{"formula": "non-crystalline In–Ga–Zn oxide with [In]:[Ga]:[Zn] = 3:2:1", "case": "Zn atom (bonded to 4 O; 2.45 Å from the defect) at interstitial H (charge -1; as a hydroxyl; nearest metals In at 2.4 Å, Zn at 2.4 Å, In at 2.5 Å, Ga at 2.6 Å and In at 3.1 Å)", "xc": "LAK on r2SCAN geometries", "remark": "such values missed their lab check; a learned potential made the glass; metals trap two of the electrons, and in HSE06 such forms are almost never as stable as charge +1", "quadrupole coupling C_Q of ⁶⁷Zn [MHz]": -23.0}
{"formula": "Rh_5/SiO₂(101) (α-cristobalite, 2.4 OSiMe3 nm⁻², 2.4 OH nm⁻²)", "case": "most stable of the structures adsorbed flat", "xc": "r2SCAN+rVV10", "remark": "may include a change of the surface itself; an atom lies within the surface; the flat form isn't level", "shortest Rh-Rh distance within the cluster [Å]": 2.29, "shortest distance to a surface H atom [Å]": 1.87, "net Bader charge on the cluster [e]": 0.07, "net Hirshfeld spin moment on the cluster [μB]": 1.0, "adhesion energy against the free cluster frozen in this shape (positive if bound) [eV]": 3.36}
{"formula": "zinc(II) oxide (ZnO)", "case": "complex formed by Al at the Zn position and Li at the Zn position, charge 0, Cs symmetry, local vibrational mode: the 5th highest of 10, in a phonon gap", "xc": "r2SCAN", "remark": "its lab check passed, but had no case like this", "isotope shift of the harmonic wavenumber (¹⁸O in place of ¹⁶O at an O 1.96 Å from the defect's Li) [cm-1]": -1.7}
{"formula": "restructured C54 TiSi₂(001) with 3.8 O nm⁻² adsorbed on the initially bare surface", "case": "1.57 nm^2 surface supercell", "xc": "r2SCAN+rVV10", "remark": "a rebuilt layer, which a real surface needn't reach", "mean Bader charge before the modification (surface Ti bonded to 1 O of the added atoms) [e]": 1.24, "mean Bader charge after the modification (surface Ti bonded to 1 O of the added atoms) [e]": 1.35, "mean length of the intact back bonds to Si, Ti before the modification (surface Ti bonded to 1 O of the added atoms) [Å]": 2.661, "mean length of the intact back bonds to Si, Ti after the modification (surface Ti bonded to 1 O of the added atoms) [Å]": 2.672}
{"formula": "B_Si + H near the HfO₂/Si(001) interface", "case": "0.0 Å deep in a-HfO₂ from interface 1 (top (001) surface of Si)", "xc": "HSE06", "remark": "one site in one model; a metastable level; the passivant doesn't stay bonded at the defect; this method missed its lab check", "transition level above valence band of Si (-1/-2) [eV]": 0.34}
{"formula": "amorphous SiO₂ on an amorphous InGaZnO₄ substrate (structural model 2)", "case": "interstitial H (charge +1; 0.6 Å into the amorphous InGaZnO4 from the interface; nearest its centre are H at 0.0 Å, O at 1.0 Å and O at 2.1 Å) in a stack", "xc": "PBEsol on HSE06 geometries", "remark": "atoms' shifts narrowly missed their lab check; one small model of the interface; atoms move off their sites", "initial-state O 1s binding-energy shift caused by the defect (one atom 1.0 Å from the defect's centre) [eV]": 1.02, "initial-state O 1s binding-energy shift caused by the defect (one atom 2.1 Å from the defect's centre) [eV]": 0.61, "initial-state O 1s binding-energy shift caused by the defect (one atom 2.4 Å from the defect's centre) [eV]": 1.05, "initial-state Si 2p binding-energy shift caused by the defect (one atom 2.5 Å from the defect's centre) [eV]": 0.81, "initial-state Ga 2p binding-energy shift caused by the defect (one atom 2.5 Å from the defect's centre) [eV]": 0.60, "initial-state O 1s binding-energy shift caused by the defect (one atom 2.6 Å from the defect's centre) [eV]": 0.45}
{"formula": "monoclinic ZrO2", "sg": "P21/c", "case": "Ti on Zr's site next to Y on Zr's site, charge 0, spin 1/2, about C1 symmetry", "xc": "r2SCAN on HSE06 geometries", "remark": "a lower, rearranged state exists", "net spin on all the O atoms [electrons]": 1.05, "net spin on all the Ti atoms [electrons]": -0.02, "net spin on all the Y atoms [electrons]": 0.00, "net spin on all the Zr atoms [electrons]": -0.03}
{"formula": "amorphous indium zinc oxide with an atomic In:Zn ratio of 1:2", "case": "O atom (bonded to 1 In and 2 Zn; 2.94 Å from the defect) at interstitial H (charge +1; as a hydroxyl; nearest metals Zn at 2.2 Å, In at 2.5 Å, In at 2.7 Å, Zn at 2.8 Å and Zn at 2.9 Å)", "xc": "HSE06 on r2SCAN geometries", "remark": "such values missed their lab check; a learned potential made the glass", "quadrupole coupling C_Q of ¹⁷O [MHz]": 4.13}
{"formula": "α-Al2O3", "sg": "R-3c", "case": "interstitial Cu, net spin 1 μB at charge 0 and 0 μB at charge -1, in a metastable form at charge -1", "xc": "DD-r2SCAN + one-dimensional multiphonon theory with HSE06 coupling", "remark": "one charge is never the lowest (negative U); one vibration describes it poorly; near or past the s-wave limit, so it only shows fast capture; such values missed their lab check badly, and real capture can be far faster", "direct multiphonon capture cross-section at 300 K (electron capture at charge 0) [cm²]": 5.9e-13}
{"formula": "AlMe2(OiPr) adsorbed on bare Cu2O(111)", "case": "adsorbed as the whole molecule, 0.81 per square nanometre", "xc": "r2SCAN+rVV10", "remark": "at best metastable, as a reacted form is lower in r2SCAN+rVV10", "net Bader charge on the adsorbate [e]": 0.12, "vacuum level shift on adsorption [eV]": -0.14}
{"formula": "amorphous Ga-Zn oxide (Ga:Zn = 5:1)", "case": "O atom (neighbours Ga at 1.89 Å (which has 4 O), Ga at 1.90 Å (4 O), Ga at 1.96 Å (4 O)), defect-free, quenched sample 4, 1 eV broadening, energy scale calibrated to ZnO's measured peak", "xc": "r2SCAN with a full core hole", "remark": "such values missed their lab check; a learned potential made the glass", "onset of the O K-edge absorption (where the cross-section reaches 0.25 Mb) [eV]": 532.94, "centroid of the O K-edge absorption (over 528 to 548 eV) [eV]": 538.61, "peak energy of the O K-edge absorption (1st of 2 peaks) [eV]": 534.4, "peak energy of the O K-edge absorption (2nd of 2 peaks) [eV]": 539.7}
{"formula": "OH-terminated amorphous HfO₂ (6.7 OH nm⁻²)", "case": "S atom (in a molecule with no bond to the surface; bonded to 2 C) of intact adsorbed thiophene, areal coverage of 0.84 per square nanometer", "xc": "r2SCAN ΔSCF on r2SCAN+rVV10 geometries", "remark": "not checked against measurements; one small patch, and a learned potential made the glass", "core-level S 2p3/2 binding-energy shift (relative to S bonded to 2 C in gaseous thiophene) [eV]": -0.96, "initial-state part of the S 2p3/2 shift (relative to S bonded to 2 C in gaseous thiophene) [eV]": 0.31, "final-state (screening) part of the S 2p3/2 shift (relative to S bonded to 2 C in gaseous thiophene) [eV]": -1.27}